Computed values

formula; symmetry; case; theory; remark; result
B6PN5; #157; neutral O in an interstitial position, calculated in a cell of 36 atoms; DFT-HSE06; -; "calculated max. energy gap near E_F 3.593 eV; calculated ε(lowest unoccupied) − ε(highest occupied) 3.593 eV"
In2AlNP2; #156; neutral N antisite on the P site (next to 1 Al and 3 In), supercell size: 24 atoms, reference: pure elements; DFT-PBEsol; -; ΔE_f -0.15 eV
AlIn3N4; #186; -; DFT-r2SCAN; -; "calculated density 6.276 g/cc; mean nearest-neighbour (NN) spacing 1.987 Å; unit-cell parameter a 6.855 Å; c-axis lattice parameter 5.558 Å; average distance from In to its 4 nearest neighbors 2.163 Å; average distance from Al to its 4 nearest neighbors 1.905 Å"
Na8HfO6; #148; -; WC; doubtful: it includes the strain energy of another functional's geometry; formation energy per atom -1.74 eV/atom
Mo2SSe2Te; #11; 2D form, 2 ML; DFT-r2SCAN; -; hole effective mass m_h* harmonically averaged over directions 1.827 m0
(010) aluminum orthotantalate surface; #60; film thickness 5.6 Å; DFT-r2SCAN; -; calculated minimum direct energy gap 5.118 eV
VNbC2; #187; substitutional S on the C site, sublattice concentration 1/18; MACE-MPA-0 (machine-learned potential); -; energy of substitution -0.80 eV
(11-20) Al2NP surface; #156; film thickness 7.0 Å; DFT (LDA); -; conduction band minimum below the vacuum level 3.83 eV
L12 trinickel silicide; -; substitutional Ga on the Si site, sublattice concentration 1/8; DFT-PBE; -; energy of substitution 0.67 eV
(001) FeB-type titanium monosilicide surface; #62; film thickness 9.9 Å; DFT-r2SCAN; -; surface formation energy 2.58 J m-2
Bi3SbTe6; -; sheet; SCAN; -; E_vac − E_VBM 5.35 eV
HfSnS4; -; substitutional Cl on the S site (next to 2 Hf and 1 Sn) in a sheet, 6.25% Cl doping; DFT-PBEsol; -; average DOS within approximately ±0.4 eV of the Fermi level 0.095 states/eV per atom
4Hb-tantalum(IV) selenide; #194; substitutional Bi on the Se site (site 1 of 2), sublattice concentration 1/24; optB88-vdW; -; average DOS within approximately ±0.4 eV of the Fermi level 0.583 states/eV per atom
Mg2Sn3O8; #186; substitutional Zn on the Mg site (4-fold site), sublattice concentration 1/4; HSE06@PBE; -; "calculated max. energy gap near E_F 3.772 eV; calculated ε(lowest unoccupied) − ε(highest occupied) 3.772 eV"
Si4Ge3Sn; #156; substitutional As on the Sn site, sublattice concentration 1/4; DFT (LDA); doubtful: it includes the strain energy of another functional's geometry; energy of substitution 0.05 eV
lead monotelluride; -; thin film exposing the (001) face, about 10 Å thick, with tin in place of the outermost lead; DFT (LDA); -; E_vac − E_VBM 4.55 eV